Al3N2P (I-4m2) was studied in GGA-PBEsol, where its E<sub>f</sub> equals -0.93 eV/atom.
Rh<sub>3</sub>Cu<sub>6</sub>In<sub>2</sub>Sn (C2/m, #12) was studied in vdW-DF-cx (remark: doubtful: it includes the strain energy of another functional's geometry), where its E<sub>f</sub> equals -0.17 eV/atom.
Within r²SCAN+rVV10, NbTiSi (P-62m) is found to have an E<sub>f</sub> of -0.74 eV/atom.
Within GGA-PBEsol, MnIr<sub>2</sub>Ga (P4/mmm, #123) is found to have an E<sub>f</sub> of -0.29 eV/atom.
Na<sub>2</sub>Cd<sub>2</sub>SSe<sub>2</sub> (C2/m, #12) was studied in GGA-PBEsol, where its E<sub>f</sub> equals -0.78 eV/atom.
Within GGA-PBEsol, Cu<sub>4</sub>GaAl<sub>3</sub> (P4/mmm, #123) is found to have an E<sub>f</sub> of -0.13 eV/atom.
Al<sub>5</sub>P<sub>3</sub>Sb<sub>2</sub> (R3m, #160) was studied in mBEEF, where its E<sub>f</sub> equals -0.49 eV/atom.
Within MACE-MPA-0 (machine-learned potential), Sc<sub>2</sub>S<sub>2</sub>Te (Immm, #71) is found to have an E<sub>f</sub> of -1.68 eV/atom.
Within r²SCAN, AgCdScSe<sub>3</sub> (Cm, #8) is found to have an E<sub>f</sub> of -1.00 eV/atom.
Within DFT-LDA, BaScTe<sub>2</sub>F (P4/mmm, #123) (remark: doubtful: it includes the strain energy of another functional's geometry) is found to have an E<sub>f</sub> of -2.19 eV/atom.
Within rev-vdW-DF2, NbRhAl<sub>2</sub> (P4/mmm, #123) is found to have an E<sub>f</sub> of -0.62 eV/atom.
YAlSi (Cmcm, #63) was studied in AM05, where its E<sub>f</sub> equals -0.46 eV/atom.
TaNb<sub>5</sub>In<sub>2</sub> (I4/mmm, #139) was studied in HSE, where its E<sub>f</sub> equals -0.09 eV/atom.
Within TM, MgZn<sub>3</sub>Se<sub>4</sub> (Pmm2, #25) (remark: doubtful: it includes the strain energy of another functional's geometry) is found to have an E<sub>f</sub> of -0.76 eV/atom.
LiCu2VSeS3 (Cm) was studied in r²SCAN, where its E<sub>f</sub> equals -0.88 eV/atom.
K<sub>2</sub>AuBr<sub>4</sub> (P4/mmm, #123) was studied in r²SCAN+SOC, where its E<sub>f</sub> equals -1.32 eV/atom.
Within PET-OMAD-S (machine-learned potential), La2CSe (P63/mmc) is found to have an E<sub>f</sub> of -0.90 eV/atom.
Y4Si3GeO14 (Pm) was studied in GGA-PBEsol, where its E<sub>f</sub> equals -3.13 eV/atom.
LiSr2CuO4 (P4/mmm) was studied in HSE, where its E<sub>f</sub> equals -1.94 eV/atom.
LiCaBO<sub>3</sub> (P-1, #2) was studied in GGA-PBEsol, where its E<sub>f</sub> equals -2.71 eV/atom.
AgPd<sub>3</sub>AuSn (P1, #1) was studied in r²SCAN, where its E<sub>f</sub> equals -0.29 eV/atom.
Within rVV10, CaMgIn<sub>2</sub>I<sub>6</sub> (Pm, #6) is found to have an E<sub>f</sub> of -1.29 eV/atom.
Within OFR2, RuCuZnSn (F-43m, #216) is found to have an E<sub>f</sub> of 0.07 eV/atom.
cubic CsO4Cl (F-43m) was studied in r²SCAN, where its E<sub>f</sub> equals -0.74 eV/atom. When CsO4Cl (orthorhombic, Pnma) is measured, the formation enthalpy is -103.86 kcal/mol (298 K).
Within vdW-DF-C09, PbMg<sub>2</sub>H<sub>6</sub> (P4/mmm, #123) is found to have an E<sub>f</sub> of 0.02 eV/atom.
Within TM, PdNiIn<sub>3</sub> (P3m1, #156) is found to have an E<sub>f</sub> of -0.35 eV/atom.
Sn<sub>2</sub>Pt<sub>2</sub>S<sub>4</sub>TeSe<sub>3</sub> (Cm, #8) was studied in rVV10, where its E<sub>f</sub> equals -0.41 eV/atom.
Fe<sub>2</sub>Ga<sub>2</sub>Ge (P-3m1, #164) was studied in r²SCAN+rVV10 (remark: not the ground state), where its E<sub>f</sub> equals -0.02 eV/atom.
Within GGA-PBEsol, SrBaPCl (P3m1) is found to have an E<sub>f</sub> of -1.64 eV/atom.
VMoIrAu (Pmmm, #47) was studied in DFT-LDA, where its E<sub>f</sub> equals -0.10 eV/atom.
HfPS (P4/nmm, #129) was studied in SCAN (remark: doubtful: it includes the strain energy of another functional's geometry), where its E<sub>f</sub> equals -1.29 eV/atom.
Within LAK, Hf<sub>3</sub>NbC<sub>2</sub>N<sub>2</sub> (Cmmm, #65) (remark: doubtful: it includes the strain energy of another functional's geometry) is found to have an E<sub>f</sub> of -1.35 eV/atom.